## TiO2(B) [C2/m]
HSE results
computed band gap: 4.5 eV
expt.: band gap 3.0 eV (TiO2 (B), n-type)